DFT results

When scandium(III) telluride (Sc₂Te₃) (Fddd) (temperature: 600, bands: hse06, carriers: holes, doping: 19) is calculated with phonons at Γ and the response to a field (r²SCAN), the static dielectric constant used in AMSET is 23.9 and the effective polar phonon energy is 28 meV.
When NbTeI₃ (P2/c) (temperature: 600, bands: hse06, carriers: electrons, doping: 19) is calculated with phonons at Γ and the response to a field (r²SCAN+rVV10), the static dielectric constant used in AMSET is 10.1 and the effective polar phonon energy is 13 meV.
When Te8S (C2) (temperature: 600, bands: hse06, carriers: holes, doping: 19) is calculated with phonons at Γ and the response to a field (r²SCAN), the static dielectric constant used in AMSET is 21.7 and the effective polar phonon energy is 11 meV.
We ran phonons at Γ and the response to a field (r²SCAN+rVV10) on CsPbAs (P63mc) and found that its static dielectric constant used in AMSET is 12.6 and its effective polar phonon energy is 15 meV.
We ran phonons at Γ and the response to a field (r²SCAN+rVV10) on Pb₇Bi₄Se₁₃ (C2/m) and found that its static dielectric constant used in AMSET is 96.0 and its effective polar phonon energy is 17 meV.
When Ge3TeSe2 (P3m1) (temperature: 600, bands: hse06, carriers: electrons, doping: 19) is calculated with phonons at Γ and the response to a field (r²SCAN+rVV10), the static dielectric constant used in AMSET is 74.4 and the effective polar phonon energy is 22 meV.
When NaBiTeSe (F4̄3m) is calculated with phonons at Γ and the response to a field (r²SCAN+rVV10), the static dielectric constant used in AMSET is 44.9 and the effective polar phonon energy is 18 meV.
We ran phonons at Γ and the response to a field (r²SCAN) on KTl₆In₇S₁₄ (R3̄) (temperature: 600, bands: hse06, carriers: electrons, doping: 19) and found that its static dielectric constant used in AMSET is 35.7 and its effective polar phonon energy is 25 meV.
We ran phonons at Γ and the response to a field (r²SCAN) on AgZnAuSiTe₄ (I4̄) (temperature: 600, bands: hse06, carriers: holes, doping: 19) and found that its static dielectric constant used in AMSET is 15.0 and its effective polar phonon energy is 11 meV.
When CsCuO (Cmcm) (temperature: 600, bands: hse06, carriers: holes, doping: 19) is calculated with phonons at Γ and the response to a field (r²SCAN+U), the static dielectric constant used in AMSET is 8.9 and the effective polar phonon energy is 16 meV.
We ran phonons at Γ and the response to a field (r²SCAN+rVV10) on Pb₄S₇ (C2) (temperature: 300, bands: hse06, carriers: holes, doping: 19) and found that its static dielectric constant used in AMSET is 37.3 and its effective polar phonon energy is 25 meV.
We ran phonons at Γ and the response to a field (r²SCAN) on NaInSb₄ (Pnma) (temperature: 600, bands: hse06, carriers: electrons, doping: 19) and found that its static dielectric constant used in AMSET is 18.3 and its effective polar phonon energy is 11 meV.
When barium diselenide (BaSe₂) (C2/c) (temperature: 600, bands: hse06, carriers: electrons, doping: 19) is calculated with phonons at Γ and the response to a field (r²SCAN+rVV10), the static dielectric constant used in AMSET is 11.3 and the effective polar phonon energy is 16 meV.
When Zn2Sn2AsP3 (C2) is calculated with phonons at Γ and the response to a field (r²SCAN), the static dielectric constant used in AMSET is 13.5 and the effective polar phonon energy is 38 meV.
When Sn₂TeSe (P2₁) (temperature: 600, bands: hse06, carriers: electrons, doping: 19) is calculated with phonons at Γ and the response to a field (r²SCAN+rVV10), the static dielectric constant used in AMSET is 35.4 and the effective polar phonon energy is 18 meV.
We ran phonons at Γ and the response to a field (r²SCAN+rVV10) on CuAsTeSe (Pnma) (temperature: 600, bands: hse06, carriers: holes, doping: 19) and found that its static dielectric constant used in AMSET is 21.8 and its effective polar phonon energy is 17 meV.
When BeH2 (P42/mnm) (temperature: 300, bands: hse06, carriers: electrons, doping: 19) is calculated with phonons at Γ and the response to a field (r²SCAN), the static dielectric constant used in AMSET is 36.2 and the effective polar phonon energy is 115 meV.
We ran phonons at Γ and the response to a field (r²SCAN) on LiMoO₂ (P1̄) and found that its static dielectric constant used in AMSET is 19.4 and its effective polar phonon energy is 66 meV.
We ran phonons at Γ and the response to a field (r²SCAN+rVV10) on SbAsTe₃ (Pnma) and found that its static dielectric constant used in AMSET is 84.6 and its effective polar phonon energy is 15 meV.
We ran phonons at Γ and the response to a field (r²SCAN) on CuAuInAlTe₄ (I4̄) (temperature: 600, bands: hse06, carriers: electrons, doping: 19) and found that its static dielectric constant used in AMSET is 14.7 and its effective polar phonon energy is 15 meV.
We ran phonons at Γ and the response to a field (r²SCAN+rVV10) on BaAc3Co3NiC8 (P41) (temperature: 600, bands: hse06, carriers: electrons, doping: 19) and found that its static dielectric constant used in AMSET is 31.5 and its effective polar phonon energy is 25 meV.
We ran phonons at Γ and the response to a field (r²SCAN+rVV10) on K₂Na₂InAl₃Bi₄Sb₁₂ (Pm) (temperature: 600, bands: hse06, carriers: electrons, doping: 19) and found that its static dielectric constant used in AMSET is 16.7 and its effective polar phonon energy is 14 meV.
We ran phonons at Γ and the response to a field (r²SCAN) on Cd2Sn3O8 (C2/m) (temperature: 900, bands: hse06, carriers: electrons, doping: 19) and found that its static dielectric constant used in AMSET is 10.1 and its effective polar phonon energy is 56 meV.
When Au₄SiSe₄ (I4̄2m) (temperature: 900, bands: hse06, carriers: holes, doping: 19) is calculated with phonons at Γ and the response to a field (r²SCAN+rVV10), the static dielectric constant used in AMSET is 11.1 and the effective polar phonon energy is 18 meV.